## HfCoIn (Cmcm)
r2SCAN results
magnetization M: 0.00 μB/atom

## EuAu3In3 (Pmmn)
r2SCAN results
magnetization M: 0.00 μB/atom

## CsCe2Cl6 (P-31m)
r2SCAN+U results
magnetization M: 0.33 μB/atom

## Na3ZrF8 (Cmcm)
r2SCAN results
magnetization M: 0.00 μB/atom

## FeCo2Pt3 (Cmmm)
r2SCAN results
magnetization M: 1.44 μB/atom

## Ra2Fe2OSe2F2 (I4/mmm)
r2SCAN results
magnetization M: 0.00 μB/atom

## PbMo(BO3)2 (R-3)
r2SCAN+U results
magnetization M: 0.20 μB/atom

## CaCuF4 (Pnc2)
r2SCAN+U results
magnetization M: 0.17 μB/atom

## Ti3FeAs2 (P-4m2)
r2SCAN results
magnetization M: 0.00 μB/atom

## LiAc4PtO8 (Cmmm)
r2SCAN results
magnetization M: 0.00 μB/atom

## K3Ce3NpS8 (R-3m)
r2SCAN+rVV10 results
magnetization M: 0.40 μB/atom

## CeCo2Ge2 (I4/mmm)
r2SCAN results
magnetization M: 0.20 μB/atom

## KNaTaCl6 (P-31c)
r2SCAN+rVV10 results
magnetization M: 0.11 μB/atom

## Sr8CaMg2 (C2/m)
r2SCAN results
magnetization M: 0.08 μB/atom

## Ce2Co3Si5 (Ibam)
r2SCAN results
magnetization M: 0.00 μB/atom

## CrPtGa (Cm)
r2SCAN results
magnetization M: 0.06 μB/atom

## Sc3ZrSn (P2_1/m)
r2SCAN results
magnetization M: 0.00 μB/atom

## Sc6GaAl (P4/mmm)
r2SCAN results
magnetization M: 0.45 μB/atom

## rhombohedral Gd2Fe17 (R-3m)
r2SCAN results
magnetization M: 1.52 μB/atom
observed: saturation moment per atom = 1.21 μB (Th2Zn17 type, 4.2 K)

## K3Th2PuSe6 (C2/m)
r2SCAN+rVV10 results
magnetization M: 0.00 μB/atom

## U3MnSb5 (P63/mcm)
r2SCAN results
magnetization M: 1.33 μB/atom

## SrFePoO6 (C2)
r2SCAN+U results
magnetization M: 0.44 μB/atom

## FeAl2(PO4)3 (P1)
r2SCAN+U results
magnetization M: 0.00 μB/atom

## BaAgCrTe3 (P2_1/m)
r2SCAN+rVV10 results
magnetization M: 0.00 μB/atom